Na2 O1 Sb2 Ti2 (I4/mmm), -1.2% (001) biaxial strain
functional: MACE-MPA-0 (machine-learned potential)
energy relative to the unstrained structure: 2.978 meV/atom
average in-plane stress (tensile positive): -2.000 GPa

Hf3SSe5 (R3), +1% biaxial strain in the (0001) plane
functional: r²SCAN+D3(BJ)
energy relative to the unstrained structure: 2.189 meV/atom
average in-plane stress (tensile positive): 1.477 GPa

WCrB8 (C2/m), +0.8% biaxial strain in the (010) plane
functional: PET-OMat-S (machine-learned potential)
energy relative to the unstrained structure: 2.372 meV/atom
average in-plane stress (tensile positive): 5.693 GPa

inverse spinel magnesium gallium oxide (Imma), ε_[010] = -1.6%, uniaxial
functional: GFN1-xTB (tight binding)
energy relative to the unstrained structure: 1.260 meV/atom
uniaxial stress σ (positive in tension): -2.419 GPa

Pb5 S3 Se2 (R3̄m), (0001) in-plane biaxial strain of +4.5%, no out-of-plane cell relaxation
functional: PET-OMAD-S (machine-learned potential)
energy relative to the unstrained structure: 34.12 meV/atom
average in-plane stress (tensile positive): 4.181 GPa

tetragonal calcium titanium trioxide (I4/mcm), +1.2% (001) biaxial strain
functional: DFT-PBE
energy relative to the unstrained structure: 2.765 meV/atom
average in-plane stress (tensile positive): 3.433 GPa

Co10 Ni1 Pd5 (Pm), ε_[001] = -1%, uniaxial
functional: EAM (force field)
energy relative to the unstrained structure: 0.758 meV/atom
uniaxial stress σ (positive in tension): -1.956 GPa

B20 iron monosilicide, -4.5% uniaxial deformation along [111], cell otherwise fixed
functional: DFT-PBEsol
energy relative to the unstrained structure: 34.73 meV/atom
uniaxial stress σ (positive in tension): -24.14 GPa

Co1 Ni4 Si10 (I4/mmm), +0.5% (001) biaxial strain
functional: MACE-MPA-0 (machine-learned potential)
energy relative to the unstrained structure: 0.387 meV/atom
average in-plane stress (tensile positive): 0.926 GPa

In5 N2 P3 (Imm2), ε_[100] = -2.25%, uniaxial
functional: DFT-PBEsol
energy relative to the unstrained structure: 3.593 meV/atom
uniaxial stress σ (positive in tension): -2.413 GPa

Mg1 O2 Zn1 (Cm), -1% (010) biaxial strain
functional: DFT-PBEsol
energy relative to the unstrained structure: 1.462 meV/atom
average in-plane stress (tensile positive): -1.636 GPa

Al4 Au1 Cu1 (Cccm), ε_[100] = -1.2%, uniaxial
functional: MACE-MPA-0 (machine-learned potential)
energy relative to the unstrained structure: 1.029 meV/atom
uniaxial stress σ (positive in tension): -1.728 GPa

PbF2 (Fm-3m), +3% biaxial strain in the (111) plane
functional: LAK
energy relative to the unstrained structure: 8.593 meV/atom
average in-plane stress (tensile positive): 2.762 GPa

Cd1 Mn1 Se1 Te1 (Cm), +1.5% uniaxial deformation along [100], cell otherwise fixed
functional: SevenNet-l3i5 (machine-learned potential)
energy relative to the unstrained structure: 1.224 meV/atom
uniaxial stress σ (positive in tension): 0.837 GPa

SnCSi6 (R3m), +1.5% biaxial strain in the (0001) plane
functional: DFT-PBE
energy relative to the unstrained structure: 5.362 meV/atom
average in-plane stress (tensile positive): 2.984 GPa

MgZn5O6 (P3m1), -1.5% biaxial strain in the (10-10) plane
functional: DFT-PBEsol
energy relative to the unstrained structure: 3.170 meV/atom
average in-plane stress (tensile positive): -2.666 GPa